GaTeI (space group P21/c); r²SCAN+rVV10; frequency of the lowest-lying optic mode at the zone centre: 32 cm^-1; maximum zone-center phonon frequency with LO-TO splitting: 246 cm^-1; smallest principal static dielectric constant: 5.73